DFT results

Q: What does SCAN+rVV10 give for monoclinic LuSbI6 (space group C2, No. 5) (remark: doubtful: it includes the strain energy of another functional's geometry)?
A: The formation energy is -1.18 eV per atom.

Task: estimate the r²SCAN+rVV10 result for a 2D slab of rhombohedral PdMnTe2 (space group R3m, No. 160) (2 layers).
Answer: density of states within about 0.2 eV of the Fermi level 0.438 states/eV per atom, spin polarisation near the Fermi level 26.54 % and largest spin moment on one atom 4.130 μB

Task: estimate the LDA result for monoclinic Bi2Ba2O2Te3 (space group C2/m, No. 12).
Answer: theoretical band gap 1.13 eV

Q: What does MS0 give for orthorhombic rubidium tin trichloride (space group Amm2, No. 38) (remark: doubtful: it includes the strain energy of another functional's geometry)?
A: The formation energy is -1.46 eV per atom.

Q: What does GGA-PBEsol give for the (0001) surface of Zr3N2 (space group R-3c) (7.8 Å film)?
A: The surface energy is 2.63 J/m².

Q: What does BEEF-vdW give for Se-site Br (3-fold site) in rhombohedral Zr4LaSe8 (space group R-3m, No. 166) (1 in 16)?
A: The density of states within about 0.4 eV of the Fermi level is 0.516 states/eV per atom.

Task: estimate the r²SCAN+SOC result for Mg3Y3Ir2Au (space group P-62m).
Answer: density of states within about 0.2 eV of the Fermi level 0.578 states/eV per atom

Q: What does r²SCAN give for the orthorhombic Cu5Rh(100) surface (space group Cmmm, No. 65) (7.3 Å film)?
A: The surface energy is 1.89 J/m².

Q: What does LDA give for Ag-site Cd in trigonal In2Cu2AgNi (space group P3m1, No. 156) (1 in 6)?
A: The density of states within about 0.4 eV of the Fermi level is 0.335 states/eV per atom.

Q: What does HSE06 give for a (010)-oriented film of Pd3Te2 (about 11 Å thick, with Se for the outermost Te)?
A: The theoretical band gap is 0.00 eV.

Task: estimate the GGA-PBEsol result for ZrPdSn (space group P63/mmc).
Answer: formation energy -0.75 eV per atom

Q: What does OFR2 give for Mg substituting for Ag (next to 5 Ag and 7 Al) in Ag4Al5 (space group C2/m) (1 in 12) (remark: doubtful: it includes the strain energy of another functional's geometry)?
A: The substitution energy is -0.01 eV.

Q: What does r²SCAN+rVV10 give for a 2D slab of monoclinic PbGe2Br6 (space group C2/m, No. 12) (3 layers) (remark: doubtful)?
A: The hole mass (harmonic mean over directions) is 1.317 m_e.

Q: What does r²SCAN give for rhombohedral nickel (space group R-3m, No. 166)?
A: The lattice constant a is 2.456 Å and the lattice constant c is 18.18 Å.

Q: What does r²SCAN give for neutral antisite Si on the Ge sublattice (site 1 of 4) in triclinic GeSiC (space group P1, No. 1) (48-atom cell)?
A: The density of states within about 0.4 eV of the Fermi level is 0.133 states/eV per atom.

Task: estimate the HSE12 result for a neutral vanadium vacancy in tetragonal ZnPd2V (space group P4/mmm, No. 123) (32-atom cell).
Answer: density of states within about 0.4 eV of the Fermi level 0.371 states/eV per atom

Task: estimate the HISS result for Ir-site Cd in cubic iridium oxide (space group Pa-3, No. 205) (25% Cd).
Answer: density of states within about 0.4 eV of the Fermi level 0.168 states/eV per atom

Q: What does HSE06 give for the tetragonal Zn4Ni5Cr(110) surface (space group P4/mmm, No. 123) (7.3 Å film) (remark: doubtful: it includes the strain energy of another functional's geometry)?
A: The surface energy is 1.74 J/m².

Q: What does SevenNet-0 (machine-learned potential) give for the orthorhombic CuLaO3(010) surface (space group Pbcm, No. 57) (12.6 Å film)?
A: The surface energy is 0.82 J/m².

Task: estimate the MACE-MPA-0 (machine-learned potential) result for tetragonal Nb5Ta2 (space group I4/mmm, No. 139).
Answer: volume 18.3 Å³ per atom

Q: What does PET-OMat-S (machine-learned potential) give for orthorhombic ordered Sn0.125Si0.375Ge0.5C (space group Fmm2, No. 42)?
A: The volume is 12.0 Å³ per atom.

Task: estimate the r²SCAN+D3(BJ) result for a neutral Ga vacancy (site 6 of 7) in triclinic Ga7N2P3As2 (space group P1, No. 1) (28-atom cell) (remark: doubtful: the moment doesn't fit the electron count, so bands are partly filled on this k-mesh).
Answer: theoretical gap between filled and empty levels 0.000 eV

Q: What does HSE06 give for a (11-20)-oriented film of Cu2CeLiP2 (about 8 Å thick, with La for the outermost Ce) (remark: doubtful)?
A: The electron affinity is 3.11 eV.

Q: What does PBEsol+D3 give for ZnCdSn2O6 (space group R3)?
A: The formation energy is -1.60 eV per atom.